| Compound | Space group | Case | Method | Remark | Result |
|---|---|---|---|---|---|
| rutile TiO2 with 2 Mg for Ti and 4 Sb for Ti in 12 formula units | - | lowest arrangement found, stress-free, space group Pmmn, the ideal rutile cell's axes a ≤ b, single domain at 0 K and fixed strain | PBEsol | the same calculation in r2SCAN+rVV10 missed its lab check; undoped rutile TiO2 comes out much too soft | dielectric constant along b between fields of ±1 MV/cm 41.6; induced dielectric polarization P$_{ind}$ (E ∥ b, 1 MV/cm) 3.60 μC/cm²; b-axis energy storage density (ESD) at 1 MV/cm 1.75 J/cm³ |
| missing O atom with F added, near the boundary of amorphous La$_2$O$_3$ on amorphous SiO$_2$ | - | 1.8 Å into the amorphous La2O3 from interface 1 | r²SCAN | one site in one model; the defect moves or rebonds away from this site; a lower structure may be missing; includes a wider rearrangement of the stack; an unsure charge correction; not checked against measurements | detachment energy of fluorine as a free atom when the Fermi level lies at the valence band edge of amorphous La$_2$O$_3$ 5.13 eV |
| magnesium oxide | Fm$\bar{3}$m | Mg-site vacancy adjacent to Ti incorporated on the Mg sublattice, charge +2, spin 1, about C2v symmetry | DD-PBE0 on HSE06 geometries | HSE06, which gave the structure, may spread the hole too far | summed spin population Σρ(Mg) -0.03 electrons; summed spin population Σρ(O) 2.03 electrons; summed spin population Σρ(Ti) 0.00 electrons |
| amorphous In-Ga-Zn oxide (In:Ga:Zn = 2:1:3) | - | O atom (of a hydroxyl; neighbours Ga at 2.02 Å (which has 6 O), Zn at 2.08 Å (4 O); H at 0.987 Å; 0.99 Å from the defect) at interstitial H (charge +1; as a hydroxyl; nearest metals Zn at 2.3 Å, Ga at 2.5 Å, Ga at 2.6 Å, In at 2.6 Å and In at 2.9 Å) | r²SCAN | such values missed their lab check; a learned potential made the glass | ¹⁷O C_Q -4.87 MHz; asymmetry η$_Q$ of the quadrupole coupling tensor 0.52 |
| Al$_{0.25}$Ga$_{0.75}$N/GaN(0001) with the Al$_{0.25}$Ga$_{0.75}$N coherently strained to the substrate | - | Ga atom (bonded to 1 H at 1.84 Å and 4 N at 1.97 to 2.04 Å; bonded to the added H; 4.2 Å into the Al0.25Ga0.75N from the interface at the Ga face (0001) of GaN) at interstitial H (charge -1; 4.8 Å into the Al0.25Ga0.75N from the interface at the Ga face (0001) of GaN) in a stack | HSE06 | one small model of the interface; the alloy is an ordered stand-in | q_Ga (IAO, ground state) 0.82 e |
| monoclinic gallium oxide | - | Ga-site vacancy adjacent to Zr incorporated on the Ga sublattice, on the Ga site with 4 O neighbours at a mean 1.84 Å and the Ga site with 4 O neighbours at a mean 1.84 Å, net spin 2 μB at charge +2 and 1 μB at charge +1 | DD-r²SCAN | the same atoms are lower as another defect; one charge is never the lowest (negative U); the pair isn't bound at some charges; the carrier changes its orbital on the way; one vibration describes it poorly; such barriers missed their lab check, and real ones can be far lower | E$_b$ (Marcus), electron capture, q = +2 0.24 eV |
| N$_2$ adsorbed on Ti$_5$Si$_3$(0001) exposing both Si and Ti atoms | - | - | optB88-vdW//rev-vdW-DF2 | the same calculation in rev-vdW-DF2 missed its lab check on binding energies; the program warned about an electronic state | G$_{ads}$ (harmonic), 10 Pa, 200 °C -1.18 eV; G$_{ads}$ (harmonic), 10 Pa, 300 °C -0.93 eV; G$_{ads}$ (harmonic), 10 Pa, 400 °C -0.69 eV |
| wet-chemical Ge-Si bond oxidation in SiGe (GeH$_3$-SiH$_3$ cluster) by aqueous H$_2$O$_2$ containing HF | - | 3 further explicit waters, etchant at 1 mol/L, its parts already together, multistep oxidation | ωB97M-V/C-PCM//B3LYP-D4 | this method missed its lab check; the change with temperature is unreliable; ωB97M-V's barriers for Ge and SiGe are far above those from measured etch rates | log₁₀(k$_{TST}$/s⁻¹) per bond (80 °C, [preassociated etchant] = 1 M) -9.0 |
| W | Pm-3n | A15 structure, in tension along [100], other stresses relaxed | r²SCAN | - | lowest phonon frequency at 10% tensile strain (small-supercell wavevectors, translational modes excluded, negative if imaginary) 1.63 THz; lowest phonon frequency at 12.5% tensile strain (small-supercell wavevectors, translational modes excluded, negative if imaginary) 0.84 THz |
| Ge(110) with a monolayer of F (one on each outermost Ge atom) | - | etch step (*Ge)(*GeF)2GeF + H2O(g) → (*Ge)(*GeF)2Ge(OH) + HF(g) (H2O replacing F), 1.36 nm² cell | HSE06-D3(BJ)//r²SCAN+rVV10 | not checked against measurements | ΔE$_{ads}$ prior to reaction (< 0 when bound) -0.48 eV; net energy change from isolated reactants to isolated products 0.01 eV; energy change on forming the adsorbed products from the separated reactants -0.12 eV; desorption energy of the gas-phase product 0.12 eV |
| the reaction CH3CH2OH* → CH3CHOH* + H* on Ru(0001) precovered with 0.6 cymene per nm² | - | 1.59 nm² cell, cymene: p-cymene | harmonic transition-state theory on RPBE//rev-vdW-DF2 | - | log10 of the rate constant of the forward reaction in s⁻¹ at 200 °C 4.8; log10 of the rate constant of the forward reaction in s⁻¹ at 300 °C 6.1; log10 of the rate constant of the forward reaction in s⁻¹ at 400 °C 7.1; log10 of the reverse rate constant in s⁻¹ at 300 °C, per site at unit coverages 7.2 |
| amorphous GeO2 | - | reaction Ge-O + NH3 → Ge-NH2 + H-O of one molecule with one Ge-O bond, at one 1.77 Å bond picked for a low transition state, with the attacked Ge bonded to 4 O, and the leaving O to 2 Ge at an angle of 114° to the bond, in the product | r²SCAN+rVV10 | a learned potential made the glass | Bader effective charge of the Ge being attacked 2.41 e; net Bader charge on the departing O -1.23 e; Bader charge of the nitrogen from the molecule -1.37 e; partial charge (Bader) on the transferred H 0.63 e |
| elementary step TaBr* → Ta* + Br* on the Al-terminated Al$_3$Ta(110) surface bearing 6.5 pre-adsorbed Al per nm² | - | 1.4 nm² cell | rev-vdW-DF2 | the barrier may be too high, as the path starts above the reactants' lowest state; the surface itself rearranges | breaking Ta-Br bond distance at the TS 3.90 Å; imaginary frequency of the transition state (magnitude, rigid slab) 24 1/cm; q$_{Bader}$(ads) at the TS -1.68 e; change in forward activation energy on including zero-point energy 0.00 eV |
| Be substituting for Ga at the 180° domain wall on (21$\bar{3}$0) in wurtzite GaN | - | an IDB* with a kink every 2½ cells, whose step moves those kinks, charge -1, one defect per 87 Å² of wall | HSE06 on r²SCAN+rVV10 geometries | not checked against measurements; uncorrected for its images' field, which can attract the wall | migration barrier for the domain-wall step through the defect, easier direction 1.083 eV; domain-wall step barrier through the defect, harder direction 1.084 eV; overall energy barrier for the domain wall to pass the defect, easier direction 1.285 eV; overall migration barrier of the domain wall past the defect in the harder direction 1.285 eV |
| a-InZnO (In:Zn = 1:5) | - | Zn atom (bonded to 4 O; 3.31 Å from the defect) at an O vacancy (charge +2; the missing O was bonded to 1 In and 2 Zn; nearest metals In at 2.1 Å, Zn at 2.3 Å, Zn at 2.4 Å, Zn at 3.1 Å and Zn at 3.1 Å) | r²SCAN | such values missed their lab check; a learned potential made the glass | ⁶⁷Zn quadrupole coupling C_Q (eQV_zz/h) 30.8 MHz; asymmetry η$_Q$ of the quadrupole coupling tensor 0.54 |
| MeCp adlayer on the Rh(100) surface | - | 1.82 nm² cell | rev-vdW-DF2 | a forced packing, past saturation | surface work function at 3.3 adsorbates/nm² 3.70 eV; adsorbate Bader charge, averaged over the adlayer, at 3.3 adsorbates/nm² -0.30 e |